At the r2SCAN level, V5Mn6Ga (Immm) shows a maximum atomic magnetic moment μ_max of 2.84 μ_B, a saturation magnetization of 0.32 T and a modulus of the electron spin polarization P(E_F) of 37 %.

At the r2SCAN level, GaY2Ge (#11) (remark: the magnetic order is undecided) shows a maximum atomic magnetic moment μ_max of 0.08 μ_B, a saturation magnetization of 0.06 T, a modulus of the electron spin polarization P(E_F) of 16 % and a min(E_non-FM) − E_FM of 2 meV per magnetic atom.